* Ca-Mg-Zn-Al compound CaMgZn2Al (I-4m2, no. 119): r²SCAN theoretical bandgap energy 0.00 eV
* CsRb3H4Se4 (P1): HSE theoretical bandgap energy 3.62 eV
* Au-Ag compound AuAg2 (C2/m, no. 12), -2.25% biaxial strain in the (001) plane: HSE theoretical bandgap energy 0.00 eV
* strontium calcium lead telluride Sr2CaPbTe4 (P2/m, no. 10): RS-DDH theoretical bandgap energy 2.91 eV
* strontium titanium carbide SrTi2C2 (I4/mmm, no. 139): HSE theoretical bandgap energy 0.00 eV
* WSnSe3Te (P3m1): HSE theoretical bandgap energy 0.00 eV
* Mg-Sc-Co compound MgSc3Co2 (P4/mmm, no. 123): WC theoretical bandgap energy 0.00 eV
* Hf-Ta-Pt compound HfTaPt4 (Cmmm, no. 65): r²SCAN theoretical bandgap energy 0.00 eV
* BiCaO6SbTi (R3, no. 146): DD-r2SCANH+SOC theoretical bandgap energy 4.12 eV
* Li2TlGaTe4 (I-4), -1% uniaxial strain along [001]: r²SCAN theoretical bandgap energy 1.23 eV
* As3GaIn4P2 (R3m, no. 160): HSE theoretical bandgap energy 0.63 eV
* Bi2S2Se (R-3m, no. 166), +1.6% uniaxial strain along [1-100]: CAM-B3LYP theoretical bandgap energy 4.04 eV
* BeZn3SeTe2S (Pmm2): DD-r2SCANH theoretical bandgap energy 2.54 eV
* Mg2CdHg4S7 (R3m), +1.5% biaxial strain in the (0001) plane: AM05 theoretical bandgap energy 0.36 eV
* Sr2In2Si2PN5 (P1): HSE theoretical bandgap energy 2.51 eV
* Pt-Mg-Ga compound Pt2MgGa (P4/mmm, no. 123), on the lattice of Pt2AgGa: HSE theoretical bandgap energy 0.00 eV